Computed values

ωB97M-V/SMD//B3LYP-D4 with no outer waters run on [B(C₂H₄NO₂)(OH)₂] dissolved in water, tetrahedral, singlet, ligand bound by 1 amine N and 1 carboxyl O; ligand, in any protonation state: glycinate finished: HOMO energy = -10.621 eV, LUMO energy (may be a diffuse state) = 0.705 eV, continuum solvation energy = -114.6 kJ/mol, dipole moment = 9.89 D
hybrid DFT (HSE06) run on La₂Ir₃Ge₅ (space group Ibam, #72), geometry optimized at the r²SCAN level, axis convention c < a < b finished: ballistic conductance per area (across the (111) plane) = 0.229 ×10¹⁵ S/m²
r²SCAN+rVV10//rev-vdW-DF2 run on CNH2 adsorbed on Mo(110) (remark: the same calculation in rev-vdW-DF2 missed its lab check) finished: formation energy (against CH4(g), NH3(g) and H2(g)) = 0.53 eV
r²SCAN ΔSCF on r²SCAN+rVV10 geometries run on uncovered (111) face of iridium, surface Ir atom (bonded to 9 Ir, and to Zr of the adsorbate; 0.1 Å above the adsorbate-free surface's top heavy atom) beside reacted ZrCp(NMe2)3 (split into C9H17N2Zr (on Ir) and C2H6N (on Ir)), surface concentration Γ = 0.98 nm⁻² (remark: its lab check passed, but had no case like this; other products may be lower) finished: core-level Ir 4f7/2 binding energy (from the Fermi level, calibrated to one measured line) = 60.36 eV, core-level Ir 4f7/2 binding-energy shift (relative to the substrate's own line) = -0.44 eV, initial-state part of the Ir 4f7/2 shift (relative to the substrate's own line) = -0.54 eV, final-state (screening) part of the Ir 4f7/2 shift (relative to the substrate's own line) = 0.10 eV
r²SCAN+rVV10//rev-vdW-DF2 run on CH₂CHCCH* dissociation to CHCHCCH* + H* over the hexagonal MoSi₂(10-11) surface with Si termination (remark: not checked against measurements) finished: reaction energy (each species adsorbed separately) = 0.02 eV
LAK on r²SCAN geometries run on amorphous indium gallium zinc oxide with an atomic ratio of In:Ga:Zn = 2:1:1, hydroxyl's H at interstitial H (charge -1; with two electrons trapped on metals) (remark: such values missed their lab check, which had only other elements; a learned potential made the glass; most sites may ionize in a larger cell; some sites aren't minima in HSE06; most sites include a lasting rearrangement of the glass; most sites are probably less stable than at charge +1) finished: size of the quadrupole coupling C_Q of ²H (mean over the 4 sites where its O is bonded to 1 In and 1 Ga) = 0.216 MHz, size of the quadrupole coupling C_Q of ²H (mean over the 3 sites where its O is bonded to 1 In, 1 Ga and 1 Zn) = 0.263 MHz, size of the quadrupole coupling C_Q of ²H (mean over the 3 sites where its O is bonded to 1 In and 2 Zn) = 0.189 MHz
DFT (r2SCAN) run on β1-NiZn finished: lattice constant a = 2.691 Å, lattice constant c = 3.193 Å; vs experiment: a = 2.747, c = 3.19 Å (β1, CuAu (L1_0) type, at 50 at.% Ni, X-ray diffraction)
ωB97M-V/SMD//B3LYP-D4 with 12 explicit outer waters run on the aqueous equilibrium [Au(H2O)4]³⁺ + CH2N5⁻ ⇌ [Au(CH3N5)(OH)(H2O)2]²⁺ + H2O, ligand, in any protonation state: 5-aminotetrazolate (remark: this method missed its lab check; the method's mean absolute error on like measurements is 1.8 log units) finished: log10 of the binding constant at 25 °C = 17.8, standard Gibbs energy of reaction at 25 °C = -101.6 kJ/mol
r²SCAN on r²SCAN+rVV10 geometries run on bare NiSi(010), in the setting Pnma, whose b is the shortest axis, surface Ni atom (bonded to H and 4 Si, and to B of the adsorbate; 0.2 Å above the adsorbate-free surface's top heavy atom) beside reacted B2H6 (split into B2H5 (on Ni and Si) and H (on Si)), coverage 0.89 per nm² (remark: the thin slab distorts; the surface is metastable, as it has a lower form; other products may be lower) finished: Bader charge of Ni (ground state) = -0.42 e, Bader charge of Ni (with the core hole, counting its charge) = -0.04 e
hybrid DFT (HSE06) run on GaN, Fᵢ-Vac_{Ga} complex, charge -1, spin 1/2, about C1 symmetry, nucleus: Ga with 4 N at 1.91 to 1.96 Å, 1.91 Å from the atom with the most spin (remark: the isotropic part lacks core polarization) finished: principal ⁶⁹Ga hyperfine value (smallest in size) = -99.9 MHz, principal ⁶⁹Ga hyperfine value (middle in size) = -103 MHz, principal ⁶⁹Ga hyperfine value (largest in size) = -103 MHz
B2GP-PLYP-D3(BJ)//ωB97X-D3(BJ) run on gaseous W(C6H6)(CO)3, name: (benzene)tricarbonyltungsten (remark: not checked against measurements) finished: vertical ionization energy = 7.55 eV, adiabatic ionization energy = 7.43 eV, adiabatic electron affinity = 0.37 eV, anion vertical detachment energy = 0.94 eV
hybrid DFT (HSE06) run on ferroelectric LiTaO₃, point defect Mg_{Li} (remark: a less sure level; may be too deep; the host's gap is unsure; this method missed its lab check) finished: transition level above valence band (+1/0) = 5.25 eV, transition level below conduction band (+1/0) = 0.24 eV
PBE0-D3(BJ)//ωB97X-D3(BJ) run on gas-phase DEA channel Mo(allyl) + e⁻ → allyl⁻ + Mo (remark: not checked against measurements) finished: thermochemical threshold energy at 0 K = 1.32 eV
transition-state theory on rev-vdW-DF2//r²SCAN+rVV10 (no better than guessing on published processes) run on TiN(111) bearing a full monolayer of O on the next N sites, one third of them capped with H, vs. amorphous SiO₂ at 4.1 OH/nm², initial uptake of dichlorobis(cyclopentadienyl)hafnium with no inhibitor, precursor partial pressure 10 Pa (remark: this method missed its lab check on sticking probabilities; first steps on ideal surfaces, not a film's selectivity; one patch of a glass that a learned potential made; the reference surface relaxed to a lower form; the slab has a lower form; this approach missed its lab check on selectivity; uptake on SiO2 may be too low; uptake on oxidised TiN may be too low) finished: log10 of the uptake rate on oxidised TiN over that on SiO2 (150 °C) = -9.8, log10 of the uptake rate on oxidised TiN over that on SiO2 (250 °C) = -7.8, log10 of the uptake rate on oxidised TiN over that on SiO2 (350 °C) = -6.5
DD-PBE0 run on V_O filled by one H in amorphous Ga-Zn-O, Ga:Zn = 2:1, site mean, EF set to the CBM, μ values = ½E(O₂) and ½E(H₂) (remark: a learned potential made the glass; not checked against measurements) finished: formation energy (charge +1) = 4.52 eV
r²SCAN+rVV10 run on a bilayer of MoSSe (S-Mo-Se from the bottom) on WSe2 with its upper layer shifted 7/12 of the cell's long diagonal from AbA AcA stacking, sites lettered from the bottom, anions in capitals, strained to a common lattice, AbA BaB is at 1/3 (remark: not checked against measurements) finished: energy relative to AbA BaB stacking = 21.33 meV per unit cell, interlayer spacing between the facing atomic planes = 3.275 Å, electrostatic potential step (vacuum above minus below) = 614.0 mV